orthorhombic MoAg (Cmmm, #65); PET-OMAD-S (machine-learned potential); mean atomic volume: 15.7 Å3/atom
hexagonal NaMg4VO7 (P63mc, #186); PBE+U; mean atomic volume: 12.2 Å3/atom
monoclinic GeSi9 (Cm, #8); PBEsol; shortest Si–neighbor distance in the first coordination shell: 2.351 angstrom; maximum distance from Si to its first-shell neighbors: 2.405 angstrom
monoclinic InGa3Al2N6 (Cm, #8); PBEsol; ΔHf: -0.79 eV per atom
rhombohedral InAl3O6 (R3, #146); MACE-MPA-0 (machine-learned potential); elastic modulus C44: 98.87 GPa; Poisson's ratio (Voigt–Reuss–Hill average): 0.272; longitudinal acoustic velocity (polycrystalline average): 8.344 km s⁻¹; vt (polycrystal): 4.672 km s⁻¹; Debye temperature from elastic wave velocities: 725.9 K
cubic In2Cu (Fm-3m, #225), uniaxial ε_[001] = +1.6%, ε⊥ = 0; PET-OMat-S (machine-learned potential); strain energy: 1.420 meV per atom; σ_uniaxial (tensile > 0): 1.286 GPa
trigonal Y3GaAl2N6 (P3m1, #156); optB88-vdW (remark: doubtful: it includes the strain energy of another functional's geometry); ΔHf: -1.33 eV per atom
monoclinic SnSi2O6 (C2, #5), +1.6% biaxial strain parallel to (001), zero out-of-plane strain; PBEsol; mean nearest-neighbour (NN) spacing: 1.663 angstrom; shortest Si–neighbor distance in the first coordination shell: 1.625 angstrom; maximum distance from Si to its first-shell neighbors: 1.637 angstrom